Compound	Symmetry	Theory	a [Å]	b-axis lattice constant [Å]	Lattice parameter c [Å]
BaTiO3	C2/m	r2SCAN	14.24	3.836	6.576